{"compound": "orthorhombic InGaPSb", "space_group": "Pmm2", "method": "PBEsol", "VRH shear modulus G [GPa]": 30.06, "VRH-averaged elastic modulus E [GPa]": 76.80}
{"compound": "HfZr2TiO8", "space_group": "C222", "method": "revTPSS", "calculated E_gap [eV]": 3.1}
{"compound": "Co4ZnGa11", "space_group": "P2/m", "method": "PBE", "volume per atom [Å3/atom]": 16}
{"compound": "rhombohedral NaInH₄", "space_group": "R3̄m", "method": "MS2", "calculated E_gap [eV]": 0.1}
{"compound": "orthorhombic Mg₂Hg₃Se₅", "space_group": "Imm2", "method": "PBEsol", "calculated density [g/cm³]": 6.242, "avg. NN distance rNN [Å]": 2.599, "unit-cell parameter a [Å]": 4.319, "cell parameter along the b axis [Å]": 21.49, "lattice constant c [Å]": 5.992, "avg. NN distance at the Se site (4 neighbors) [Å]": 2.625}
{"compound": "orthorhombic SnSi₃O₈", "space_group": "Cmmm", "method": "PBEsol", "E_f [eV/atom]": -2.4}
{"compound": "hexagonal NaSnP", "space_group": "P6₃mc", "method": "RPBE", "effective mass of electrons [mₑ]": 0.28}
{"compound": "rhombohedral GeSi₃", "space_group": "R3m", "system": "ε_[0001] = -1.2%, uniaxial", "method": "PBEsol", "average lateral strain [%]": 0.217}